First-principles data

crystal, method, formation enthalpy [eV/atom]
Laves phase KBi₂, r²SCAN+rVV10, -0.36